Calculated properties

Compound & Space group & Theory & Theoretical energy gap [eV] \\
\hline
MnNi5 & P-62m & HSE06 & 0.00 \\
HfMnPt & I4mm, No. 107 & HISS & 0.00 \\